Calculated properties

compound & space group & system & theory & remark & result \\
\hline
Si-N scission by HO2⁻(aq) (no O-O scission in the anion, SiCN modeled as the cluster Si(CH3)(NH2)2-NHSiH3) & - & 3 further explicit waters, etchant at 1 mol/L, associative path & ωB97M-V/SMD//B3LYP-D4 & this method missed its lab check; ωB97M-V's Si-N barriers are far below those from measured etch rates & largest free energy barrier at 25 °C measured from the reactants or any preceding minimum 66.7 kJ mol⁻¹; log10 of the pseudo-first-order Eyring rate constant per bond in s⁻¹ at 25 °C and 1 mol/L etchant 1.1; common logarithm of the per-bond second-order rate constant k2 in L mol⁻¹ s⁻¹ (Eyring theory, 25 °C, infinite dilution) 1.1 \\
monoclinic hafnium oxide & No. 14 & complex formed by Mg substituting for Hf and interstitial H, net spin 1 μB at charge -2 and 0 μB at charge -3, in a metastable form at charge -2 & r²SCAN & one charge is never the lowest (negative U); the pair isn't bound at some charges; such values missed their lab check & E_rel (q = -2, from the q = -3 geometry) 1.65 eV \\
HfZrO4 & Pc & Sc on Hf's site next to Y on Hf's site, polar orthorhombic phase, Hf and Zr in alternate (001) planes, charge 0, atom: Sc with 7 O at 2.09 to 2.44 Å, part of the defect & HSE06 ΔSCF on r2SCAN geometries & such values missed their lab check, which had only other elements & Sc 2p core-level binding energy shift relative to substitutional Sc on the Hf site in charge state -1 0.10 eV \\
gallium vacancy near the interface of SiO2 with the two polar faces of Al0.25Ga0.75N & - & 3.9 Å into the Al0.25Ga0.75N from interface 2, the N face, (000-1), of Al0.25Ga0.75N against SiO2, at a site bonded to 4 N & HISS & one site in one model; the defect moves or rebonds away from this site; not converged with the cell's size; the same calculation in HSE06 missed its lab check & thermodynamic charge-state transition energy (+3/+2) from the valence band top of Al0.25Ga0.75N 1.43 eV \\
gaseous Cd(diglyme)(hfac)2 & - & from the crystal with space group P-1, 4 formula units per primitive cell & rev-vdW-DF2 & - & permanent electric dipole moment (μ) 6.97 D; lowest vibrational frequency in the harmonic approximation 12 cm-1; mean Cd-O bond length 2.375 angstrom \\
cubic diamond (carbon) & - & Be-vacancy complex, charge -3, spin 1/2, about Cs symmetry, nucleus: C with 4 C at 1.52 to 1.56 Å, 1.52 Å from the atom with the most spin, mean of 2 alike & HSE06 & - & ¹³C hyperfine A-tensor eigenvalue closest to zero -11.9 MHz; A(¹³C) principal value (second largest in magnitude) -13.7 MHz; largest-magnitude principal value of the ¹³C hyperfine tensor -14.1 MHz; core contribution to A_iso(¹³C) 1.61 MHz \\
Si–O bond-breaking step in the wet etching of SiO2 (modeled by the Si(OSiH3)2F-OSiH3 cluster) by CH3COOH(aq) & - & 3 further explicit waters, etchant at 1 mol/L, associative path & LC-ωPBE-D3(BJ)/SMD//B3LYP-D4 & this method missed its lab check; the change with temperature is unreliable & log10 of the pseudo-first-order Eyring rate constant per bond in s⁻¹ at 80 °C and 1 mol/L etchant -0.7 \\
gas-phase dissociative ionization e⁻ + SbPhCl2 → SbCl2⁺ + Ph + 2 e⁻ & - & - & CCSD(T)//ωB97X-D3(BJ) & not checked against measurements & 0 K thermochemical threshold energy 11.25 eV \\
a bilayer of BiTeBr (Br-Bi-Te from the bottom) on BiTeBr (Te-Bi-Br from the bottom) sliding from AbC AcB to AbC BaC stacking & - & sites lettered from the bottom, anions in capitals & rev-vdW-DF2 & not checked against measurements; sensitive to the choice of valence shells & binding energy between the layers 12.32 meV/Å^2; barrier height along the sliding path 18.99 meV per unit cell; sliding energy barrier per unit area 1.198 meV/Å^2; peak interlayer shear stress τ_max 248 MPa \\
bilayer of ZrSSe (S-Zr-Se from the bottom) in AbC AcB stacking & - & sites lettered from the bottom, anions in capitals & optB86b-vdW & not checked against measurements & potential step (top vacuum minus bottom vacuum) 7.0 mV; frequency of the shearing vibration between rigid layers 14.3 cm-1; out-of-plane rigid-layer mode frequency 34.0 cm-1 \\
P vacancy with added F near the interface of Al2O3 on In-terminated InP(001) & - & 2.0 Å into the InP from interface 1, the upper cation-terminated (001) face of InP against Al2O3 & TASK & one site in one model; one charge is only metastable; includes a wider rearrangement of the stack; its depth differs with its charge; the same calculation in HSE06 missed its lab check & thermodynamic charge-state transition energy (+1/0) from the valence band top of InP -0.32 eV \\
monoclinic gallium oxide & - & complex formed by Fe substituting for Ga and Ge substituting for Ga, charge 0, spin 2, on the Ga site with 4 O at a mean 1.84 Å and the Ga site with 6 O at a mean 2.00 Å, about C1 symmetry, nucleus: O with 2 Ga at 1.81 Å and 1 Fe at 2.00 Å, 2.0 Å from the atom with the most spin & HSE06 & - & smallest-magnitude principal value of the ¹⁷O hyperfine tensor -11.4 MHz; intermediate-magnitude principal value of the ¹⁷O hyperfine tensor -12.8 MHz; largest-magnitude principal value of the ¹⁷O hyperfine tensor -15.6 MHz; core correction A1c to the ¹⁷O Fermi-contact hyperfine coupling 1.21 MHz \\
gas-phase NiCl2 + CH3CH(CH3)OH ⟶ Ni(CH3CH(CH3)O)Cl + HCl & - & - & r2SCAN-D4//ωB97X-D3(BJ) & the same calculation in ωB97M-V missed its lab check on transition metals' reaction enthalpies & 298 K reaction enthalpy 41.8 kJ mol⁻¹ \\
CH2OH adsorbed on Rh(111) precovered with 1.3 hfac per nm² & - & 1.57 nm² cell, hfac: hexafluoroacetylacetonate & rev-vdW-DF2 & this method missed its lab check on clean surfaces; the clean surface's cell may differ in width & change in adsorption energy relative to the clean surface (positive = weaker binding) -0.35 eV \\
unmodified platinum (111) & - & ordered monolayer of the sulfonic acid C6H6O3S (R-SO3H → RSO3* + ½ H2, R = phenyl), 4.28 molecules per nm², 2 per cell & rev-vdW-DF2 & this kind of calculation missed its lab check; includes a rearrangement of the surface & adlayer thickness from the outermost atom of the uncoated surface to that of the adsorbates, disregarding hydrogen 7.3 angstrom \\
O-site C with added H close to the a-SiO2/a-InGaZnO4 interface & - & 1.7 Å into the amorphous InGaZnO4 from interface 1 & HSE06 & one site in one model; the passivant doesn't stay bonded at the defect; its depth differs with its charge & total spin magnetisation in charge state +7 0.00 μ_B \\
clean TiN(100) slab & - & surface Ti atom (bonded to 5 N, and to O of the adsorbate; 0.1 Å below the adsorbate-free surface's top heavy atom; one of 3 alike) beside intact adsorbed Si(OEt)4, coverage 0.86 per nm² & r2SCAN ΔSCF on r2SCAN+rVV10 geometries & its lab check passed, but had no case like this & Ti 2p3/2 chemical shift referenced to the substrate's own Ti 2p3/2 line 0.16 eV; Ti 2p3/2 XPS shift due to initial-state effects, measured from the substrate's own peak 0.23 eV; relaxation contribution to the Ti 2p3/2 chemical shift with respect to the substrate peak -0.07 eV \\
SiMe3Cl adsorbed on Ge(111), with one Cl on each top Ge atom & - & coverage 0.80 per nm², intact & r2SCAN+rVV10 & - & substrate deformation energy E_def,sub 0.00 eV; distortion energy of the adsorbate, E_dist,ads 0.00 eV; adsorbate-slab interaction energy, excluding deformation energies -0.30 eV; Ec^nl contribution to E_ads -0.22 eV \\
chlorinated rutile TiO2(110), with 2.6 terminal Cl and 2.6 bridging Cl per nm² & - & S atom (bonded to H and C, and to Ti of the surface; donating an H bond to O) of intact adsorbed EtSH, coverage 0.87 per nm² & r2SCAN ΔSCF on r2SCAN+rVV10 geometries & its lab check passed, but had no case like this & S 2p3/2 BE (vs. E_vac of the adsorbate-free surface, one-point calibration to experiment) 169.38 eV \\
amorphous In-Ga-Zn oxide (In:Ga:Zn = 1:3:2) & - & Ga atom (bonded to 4 O; 3.25 Å from the defect) (the highest in coupling of 3 such) at interstitial H (charge -1; as a hydroxyl; nearest metals Ga at 2.4 Å, Zn at 2.4 Å, In at 2.7 Å, Ga at 3.0 Å and Ga at 3.0 Å) & LAK on r2SCAN geometries & such values missed their lab check; a learned potential made the glass; metals trap two of the electrons, and in HSE06 such forms are almost never as stable as charge +1; the sign means little, as η is near 1 & ⁷¹Ga C_Q 20.8 MHz \\
HfSiO4 & I41/amd & F on O's site next to Ti on Hf's site, charge -1, spin 1, about Cs symmetry, nucleus: Hf with 8 O at 2.10 to 2.31 Å, 3.55 Å from the atom with the most spin & HSE06 & hardly checked against measurements for such a metal; the isotropic part lacks core polarization & ¹⁷⁷Hf Fermi contact hyperfine interaction 6.25 MHz; dipolar ¹⁷⁷Hf hyperfine coupling constant T (A∥ = a_iso + 2T) -0.16 MHz \\
bare a-Al2O3 & - & surface Al atom (bonded to 5 O; 3.0 Å below the adsorbate-free surface's top heavy atom) beside reacted ZnEt2 (split into C2H5Zn (on O) and C2H5 (on Al)), coverage 0.90 per nm² & r2SCAN on r2SCAN+rVV10 geometries & one small patch, and a learned potential made the glass; other products may be lower & ground-state partial charge on Al from Bader analysis 2.50 e; final-state Bader charge of Al, including the core-hole charge 2.92 e \\
polar Pca2₁ ZrO2 containing Nd on 6.25% of cation sites together with compensating O-site vacancies on 1.56% of O sites & - & (111) film at +2% biaxial strain, one quasi-random Zr30Nd2O63 cell, uniform polarization reversal through the tetragonal structure & r2SCAN+rVV10 & not checked against measurements; the tetragonal structure is distorted & end-point energy difference of the switching path (final minus initial) at fixed dopant arrangement 23.9 meV per formula unit; c-axis spontaneous polarization, half the polarization change on switching 40.9 μC/cm2; spontaneous polarization in the film thickness direction 23.2 μC/cm2 \\
loss of one Cl from SiCl3OC(CH3)(CHC(CH3)(O))* to form SiCl2OC(CH3)(CHC(CH3)(O))* and Cl* on mixed Co/Si-terminated CoSi2(110) & - & - & r2SCAN+rVV10//rev-vdW-DF2 & the same calculation in rev-vdW-DF2 missed its lab check; DFT didn't follow the whole path & TS energy vs. gas-phase reactant -1.70 eV \\
CaTiO3 (perovskite, 8 f.u. cell, 1 Na in place of Ca, 1 F in place of O) & - & lowest arrangement found, stress-free, space group Pm, pseudocubic axes a ≤ b ≤ c, single domain at 0 K and fixed strain & LDA & the same calculation in r2SCAN+rVV10 missed its lab check; the perovskite cell's tilts and polarity may come from its cation order; the cell is polar, so this may be a frozen ferroelectric's response; r2SCAN+rVV10 overestimates undoped CaTiO3's permittivity & secant permittivity along b between ±1 MV/cm 107; induced dipole moment per unit volume along b in a 1 MV/cm field 9.41 μC/cm2; volumetric capacitive energy density at 1 MV cm⁻¹ along b 4.27 J/cm³ \\
tantalum nitride (TaN) & No. 187 & Cr substituting for Ta & RPBE on r2SCAN geometries & not checked against measurements & solution energy of Cr relative to bulk Cr and bulk Ta 1.86 eV \\
gas-phase conversion of HfH3(CH3O) to HfH4 via protonolysis by H2 with release of CH3OH & - & - & PW6B95-D3(BJ)//ωB97X-D3(BJ) & the same calculation in ωB97M-V missed its lab check on transition metals' reaction enthalpies & 298 K reaction enthalpy 218.2 kJ mol⁻¹ \\
indium phosphide (InP) & No. 216 & interstitial Cu at the In core of the Lomer edge dislocation, Burgers vector 1/2⟨110⟩, line along ⟨110⟩, glide plane (001), core structure: 5/7 ring, one defect per 16.7 Å of line & r²SCAN & the crystal between the cell's cores is strongly sheared & nearest-neighbour distance of Cu in the bulk, charge state +1 2.38 angstrom; Löwdin charge of Cu in the bulk, charge state +1 0.81 e \\
SiO2 on Si0.75Ge0.25(110) strained to Si & - & Si dangling bond (backed by three Si, a centre of the Pb family) with P in place of the Si near the interface, 1.0 Å into the Si0.75Ge0.25 from interface 1 & HSE06 & one site in one model; not checked against measurements & passivation reaction energy (negative if exothermic) exchanging atoms with black P and Si (Fermi level at mid-gap of Si0.75Ge0.25) -1.56 eV \\
reaction C2H4* → 2 CH2* on Si-terminated PtSi(011) (axes b < a < c) precovered with 15.8 Si per nm² & - & 1.58 nm² cell & harmonic transition-state theory on RPBE//rev-vdW-DF2 & the barrier may be too high, as the path starts above the reactants' lowest state; the surface itself rearranges; the search may have missed a lower arrangement of the layer & log10 kb (s⁻¹ per site, unit coverages) at 300 °C -4.8; log10 of the reaction probability per incident gas molecule at 300 °C -14.3 \\
β-Si3N4(0001) passivated by 6.0 NH2 and 6.0 NH per nm² & - & etch step (*N)2(*NH)Si(NH2) + HF(g) + H2O(g) → (*N)2SiF(NH2)···*NH2 + H2O(g) (HF adding across the Si-N back bond (to *NH), with H2O as the proton's relay), 1.50 nm² cell & r2SCAN+rVV10 & not checked against measurements & co-adsorption energy of both molecules before reaction (negative if bound) -1.50 eV; reaction energy at infinite separation of both reactants and products 0.50 eV; ΔE_rxn (separated reactants → separated products, most favourable site found) 0.20 eV; reaction energy from the separated reactants to the adsorbed products, before desorption -0.25 eV \\
gas-phase protolytic ligand exchange between Ga(CH3)3 and CH3CH(CH3)OH forming Ga(CH3CH(CH3)O)(CH3)2 and CH4 & - & - & ωB97M-V//ωB97X-D3(BJ) & - & transmission coefficient κ (Eckart tunneling, highest TS, 100 °C) 3.6; transmission coefficient κ (Eckart tunneling, highest TS, 200 °C) 2.2; transmission coefficient κ (Eckart tunneling, highest TS, 300 °C) 1.7; transmission coefficient κ (Eckart tunneling, highest TS, 400 °C) 1.5 \\